Crystal  Space group  System  Functional  Remark  Result
monoclinic ZrO<sub>2</sub>  P2<sub>1</sub>/c, No. 14  N<sub>O</sub>-Al<sub>Zr</sub> pair, charge +3, spin 1/2, on the O site with 3 Zr at a mean 2.09 Å, about C1 symmetry, nucleus: Zr with 7 O at 2.03 to 2.40 Å, 3.38 Å from the atom with the most spin  DD-PBE0 on HSE06 geometries  -  quadrupolar coupling constant of ⁹¹Zr -40.7 MHz; net spin within the atom's Voronoi cell 0.005 electrons
aqueous [Ce(C4H4O6)(OH)(H2O)5]  -  distorted pentagonal bipyramidal, doublet, ligand bound by 1 carboxyl O, protonated at alcohol O ×2; ligand, in any protonation state: L-tartrate  ωB97M-V/SMD//B3LYP-D4 with no outer waters  -  Ce–O(carboxyl) Wiberg bond index 0.40; Wiberg bond order of the Ce–hydroxide bond 0.94; smallest Wiberg bond order among the Ce–OH2 bonds 0.26; maximum Ce–OH₂ Wiberg bond index 0.31
SiH3CH3 adsorbed on Co/Si-terminated CoSi(100) precovered with 1.9 (EtCp) per nm²  -  1.56 nm² cell  r²SCAN+rVV10//rev-vdW-DF2  the same calculation in rev-vdW-DF2 missed its lab check on clean surfaces; it may split as it lands; the slab's lower magnetic state isn't used; the clean surface's cell may differ in width  shift in adsorption energy vs. the clean surface (positive if weaker) 0.13 eV
tetragonal Hf<sub>0.5</sub>Zr<sub>0.5</sub>O<sub>2</sub>:Ca,Ta (P42/nmc, 3.12% Ca and 6.25% Ta relative to all cations)  -  zero pressure, one Zr<sub>15</sub>Hf<sub>14</sub>Ta<sub>2</sub>CaO<sub>64</sub> SQS  r²SCAN+rVV10  not checked against measurements; the tetragonal cell is distorted, and is tetragonal only on average  smallest of the three pseudocubic lattice parameters 5.088 Å; middle pseudocubic lattice parameter 5.094 Å; length of the longest pseudocubic cell edge 5.160 Å
clean Si(001)-2×1, strained by −1.5% in its plane  -  neutral As atom on Si's site, slab area 2.29 nm² per cell  r²SCAN+rVV10  a carrier lies partly on the slab's underside; its k-points omit Γ, so the gap may be too wide  highest occupied level of the slab (with As in the fourth atomic layer (between the dimer rows), relative to vacuum) -4.84 eV; lowest unoccupied level of the slab (with As in the fourth atomic layer (between the dimer rows), relative to vacuum) -4.68 eV; highest occupied level of the slab (with As in the fourth atomic layer (under a dimer row), relative to vacuum) -4.86 eV; lowest unoccupied level of the slab (with As in the fourth atomic layer (under a dimer row), relative to vacuum) -4.67 eV
amorphous In-Ga-Zn-O (In:Ga:Zn = 5:1:6)  -  O atom (bonded to 3 In; 3.53 Å from the defect) at interstitial H (charge -1; as H on metal; nearest metals Zn at 1.6 Å, In at 2.0 Å, In at 3.3 Å, In at 3.3 Å and Zn at 3.4 Å)  r2SCAN meta-GGA  such values missed their lab check; a learned potential made the glass; usually not the lowest form at this charge  ¹⁷O quadrupole coupling C_Q (eQV_zz/h) 5.24 MHz; quadrupole asymmetry parameter η 0.20
bare Cu2O(111)  -  N atom (bonded to 2 C and Si, and to Cu of the surface) of intact adsorbed SiMe2(NMe2)2, coverage 0.81 per nm²  r²SCAN+rVV10  another termination may be more stable; the surface is metastable, as it has a lower form  smallest bonded N–C distance 1.49 Å; N-C bond length (max) 1.50 Å; r(N-Si) 1.83 Å; N–Cu bond length to the surface 1.97 Å; vertical offset Δz from the highest non-H atom of the pre-adsorption surface 1.7 Å
hexagonal La<sub>2</sub>O<sub>3</sub>  P-3m1, No. 164  V<sub>O</sub>-Al<sub>La</sub> pair, charge -1, spin 1/2, on the O site with 4 La at a mean 2.39 Å, about Cs symmetry, nucleus: O with 4 La at 2.33 to 2.43 Å, 2.43 Å from the atom with the most spin, mean of 2 alike  HSE06 hybrid DFT  -  a<sub>iso</sub>(¹⁷O) -2.37 MHz; ¹⁷O anisotropic HFCC A<sub>aniso</sub> (A∥ = A<sub>iso</sub> + 2A_aniso) -3.91 MHz; e²qQ/h for ¹⁷O 1.02 MHz; η 0.71; net spin within the atom's Voronoi cell 0.078 electrons; N<sub>p</sub>↑ − N<sub>p</sub>↓ in the atom's PAW sphere 0.015 electrons
solution-phase oxidation by HO<sub>2</sub>⁻ of the Si–Si linkage in Si(SiH<sub>3</sub>)(OH)<sub>2</sub>–SiH<sub>3</sub> (a cluster mimicking silicon, with water as solvent)  -  no extra waters treated explicitly, 1 molar etchant, oxidation in multiple steps  PBE0-D3(BJ)/SMD//B3LYP-D4  this method missed its lab check; the change with temperature is unreliable; with so few waters the barrier may be far off  lg(k/s⁻¹) per bond from Eyring theory at 80 °C and c(etchant) = 1 mol/L 7.7
hydroxylated monoclinic HfO<sub>2</sub>(001) surface (7.6 bridging OH/nm²)  -  surface O atom (bonded to H and Hf, and to Zr of the adsorbate; 0.4 Å above the adsorbate-free surface's top heavy atom) beside reacted Zr(NMe2)4 (turned into C8H26N4Zr (with H2 from the slab, on O)), adsorption density 0.95 nm⁻²  r²SCAN+rVV10  other products may be lower  r(O-H) 0.97 Å; r(O-Hf) 2.11 Å; O(surface)-Zr(adsorbate) bond distance 2.26 Å
low-cristobalite SiO<sub>2</sub>(101) carrying 4.9 single (Q³) SiOH groups per 100 Å²  -  reaction Ta-O-H* + AlMe3 → Ta-O-AlMe2* + CH4 (next cycle's ligand exchange; following O-H* + TaCl5 → O-TaCl4* + HCl and then O-TaCl4* + H2O → O-TaCl3(OH)* + HCl and then O-TaCl3(OH)* + H2O → O-TaCl2(OH)2* + HCl and then O-TaCl2(OH)2* + H2O → O-TaCl(OH)3* + HCl and then O-TaCl(OH)3* + H2O → O-Ta(OH)4* + HCl; the grafted Ta is bonded to one O and one OH of the surface), slab area 1.63 nm² per cell  r²SCAN+rVV10  this method missed its lab check on barriers  activation energy E<sub>a</sub> measured from the adsorbed state 0.79 eV; energy of the activated complex with the isolated reactants taken as zero -0.78 eV; reverse activation energy relative to the adsorbed products 2.04 eV
(CH3)2NNH2* → CH3N(CH2)NH2* + H* on Mo(110) already carrying 5.3 × 10¹⁴ Br adatoms/cm²  -  1.12 nm² cell  rev-vdW-DF2  -  breaking C-H bond distance at the TS 1.44 Å; magnitude of the imaginary frequency at the transition state in the rigid-slab approximation 1044 cm⁻¹; q<sub>ads</sub>(TS), net Bader charge -0.24 e; ΔZPE‡ (forward) -0.16 eV
(110) face of silicon with one hydrogen atom bonded to each outermost atom  -  one impact of a neutral 25 eV Ar atom, perpendicular incidence, path 1.30 Å from H lying 1.2 Å above the top and 1.31 Å from Si lying at the top itself, slab temperature 0 K, depths referenced to the highest host atom, positive downward  r²SCAN molecular dynamics  one trajectory, not a mean  potential energy change ΔV at 1.2 fs along the trajectory -0.01 eV; potential energy change ΔV at 7.1 fs along the trajectory 0.11 eV; potential energy change ΔV at 13.1 fs along the trajectory 0.82 eV; potential energy change ΔV at 19.2 fs along the trajectory 2.38 eV; potential energy change ΔV at 25.9 fs along the trajectory 6.13 eV; potential energy change ΔV at 34.1 fs along the trajectory 9.17 eV
an O vacancy with added S near the interface of amorphous SiO2 on amorphous InGaZnO4  -  3.3 Å into the amorphous InGaZnO4 from interface 1  TASK  one site in one model; one charge is only metastable; the glass itself may hold the carrier; the passivant doesn't stay bonded at the defect; includes a wider rearrangement of the stack; an unsure charge correction; its depth differs with its charge; the same calculation in HSE06 missed its lab check  (+4/+3) charge transition level above the VBM of amorphous InGaZnO<sub>4</sub> 3.34 eV
cubic GaAs  -  Ti<sub>Ga</sub>, charge 0, spin 1/2, about D2d symmetry, nucleus: Ga with 4 As at 2.45 to 2.46 Å, 4.01 Å from the atom with the most spin, mean of 4 alike  DD-PBE0 on HSE06 geometries  -  net spin within the atom's Voronoi cell -0.002 electrons
AlN(10-10) with one F on each top Al and one H on each top N, after 1.1 N per nm² are each replaced by 3 F  -  0.93 nm^2 surface supercell  RPBE//r²SCAN+rVV10  a rebuilt layer, which a real surface needn't reach  shift of the vacuum level from the unmodified surface, relative to the potential deep in the slab 0.29 eV